Computed values

We ran r2SCAN+rVV10 on Cs$_2$BaNpSe$_4$ (P2/m) and found that its electron effective mass is 7.20 m_e.
When CuInGeS$_4$ (I$\bar{4}$) is calculated with r2SCAN shifted to the HSE06 gap, the long-wavelength limit of the optical refractive index n$_∞$ is 2.50, the high-frequency dielectric constant ε$_∞$ is 6.24, the refractive index at 589 nm is 2.72, the long-wavelength refractive-index anisotropy is 0.041, the optical anisotropy Δn (589 nm) is 0.054 and the direct-transition absorption onset at α = 1 × 10⁴ cm⁻¹ is 2.44 eV.
When Tb$_2$Mn$_{12}$P$_7$ (P$\bar{6}$) is calculated with DFT (r2SCAN) (remark: 4f moments left out), the d ln M/d ln V is 1.26 and the bulk modulus is 89.0 GPa.
When La$_6$RhIrIn$_2$ (R$\bar{3}$) is calculated with DFT (r2SCAN), the Ir 5d orbital occupancy per atom is 7.9, the centroid of the occupied Ir 5d PDOS (E$_F$ = 0) is -3.36 eV, the In 5s orbital occupancy per atom is 1.3, the centroid of the occupied In 5s PDOS (E$_F$ = 0) is -5.07 eV, the In 5p orbital occupancy per atom is 2.4 and the centroid of the occupied In 5p PDOS (E$_F$ = 0) is -0.98 eV.
We ran DFT (r2SCAN) on BaPtAuSn$_2$ (P4/nmm) and found that its mean atoms-in-molecules (AIM) charge on Ba is 1.30 e, its mean atoms-in-molecules (AIM) charge on Pt is -1.35 e, its mean atoms-in-molecules (AIM) charge on Au is -0.82 e and its mean atoms-in-molecules (AIM) charge on Sn is 0.43 e.
We ran DFT (r2SCAN) on Sc$_3$Rh (Pnma) and found that its real part ε$_1$ of the complex permittivity for 633 nm light is -1.3 and its imaginary part of the dielectric function at 633 nm is 19.
We ran DFT (r2SCAN) on NbSnSb (Fddd) and found that its atomic volume is 22.2 Å3/atom.
We ran r2SCAN+U on Eu$_2$FeSbO$_6$ (C2/m) and found that its enthalpy of formation is -2.50 eV per atom.
When CaYIn$_2$ (P4/mmm) is calculated with DFT (r2SCAN), the enthalpy of formation is -0.59 eV per atom.
We ran DFT (r2SCAN) on Ti$_3$Zn$_2$Sn (Cmmm) and found that its worst-axis ρ$_{0λ}$ is 44.6 ×10⁻¹⁶ Ω m².
When Cd$_6$SnO$_8$ (Fm$\bar{3}$m) is calculated with DFT (r2SCAN), the Sn–O nearest-neighbor distance is 2.08 Å and the Cd–O nearest-neighbor distance is 2.34 Å.
When La$_5$Au (P4/mmm) is calculated with DFT (r2SCAN), the optical reflectivity R at 450 nm is 67 %, the optical reflectivity R at 550 nm is 62 %, the optical reflectivity R at 633 nm is 63 % and the optical reflectivity R at 650 nm is 64 %.
When BiMnO4 (I41md) is calculated with r2SCAN+U, the atomic volume is 12.2 Å3/atom.
We ran DFT (r2SCAN) on EuHAsO$_4$ (P2/c) and found that its magnetic moment on the europium atom is 6.76 μB.
We ran r2SCAN+rVV10 on 121Sb Mössbauer spectroscopy of Sr$_8$Bi$_2$Sb$_3$ (Cmmm) and found that its mean isomer shift δ with respect to InSb is 1.29 mm/s.
We ran DFT (r2SCAN) on Fe$_3$Pt$_5$ (Ibam) and found that its net magnetization is 1.48 μ_B/atom.
When Ruddlesden–Popper Ba$_3$Zr$_2$O$_7$ is calculated with DFT (r2SCAN), the splitting of the top two valence bands is 0.00 eV.
We ran r2SCAN+rVV10 on CH$_7$N$_3$O$_4$S (P2$_1$/c) and found that its conduction-band effective mass at 3° from the a axis is 1.9 m_e, its b-axis electron effective mass is 3.1 m_e and its effective electron mass at 3° to the ab-plane normal is 6.3 m_e.
We ran DFT (r2SCAN) on Sc2Pt3Zn2 (C2/m) and found that its optical reflectivity R at 450 nm is 42 %, its optical reflectivity R at 550 nm is 55 %, its optical reflectivity R at 633 nm is 58 % and its optical reflectivity R at 650 nm is 57 %.
When CsGdSiS$_4$ (P2$_1$2$_1$2$_1$) is calculated with r2SCAN+rVV10, the S 3p orbital occupancy per atom is 4.8 and the VBM-referenced center of mass of the occupied S 3p partial DOS is -1.75 eV.
We ran DFT (r2SCAN) on W$_6$AlGe (Pm$\bar{3}$) and found that its average Bader volume per W atom is 17.0 Å3, its average Bader volume per Al atom is 5.8 Å3 and its average Bader volume per Ge atom is 14.8 Å3.
When BaSr4O5 (C2/m) is calculated with DFT (r2SCAN), the G-modulus is 53.1 GPa, the tensile modulus is 133 GPa, the Poisson's ratio (μ) is 0.25, the crystallographic density D$_x$ is 5.24 g/cm3, the bulk modulus is 88.2 GPa and the universal anisotropy is 0.04.
We ran r2SCAN+U on MnFeSi$_2$O$_6$ (C2/c) and found that its G-modulus is 48.2 GPa, its tensile modulus is 123 GPa, its Poisson's ratio (μ) is 0.27, its crystallographic density D$_x$ is 3.80 g/cm3, its bulk modulus is 75.1 GPa and its universal anisotropy is 1.6. Experimentally, MnFeSi2O6 (pyroxmangite, P-1) has a density of 3.817 g/cm³ (298 K, X-ray).
We ran DFT (r2SCAN) on ScCuIn (P-6m2) and found that its unsigned quadrupole coupling constant (QCC) of Cu is 24.1 MHz, its position of the highest-frequency peak in the copper NQR spectrum is 12.1 MHz, its EFG V$_{zz}$ (In) is 17.5 ×10²¹ V/m², its quadrupole asymmetry parameter for indium is 0.00, its unsigned quadrupole coupling constant (QCC) of In is 327 MHz and its position of the highest-frequency peak in the indium NQR spectrum is 54.5 MHz.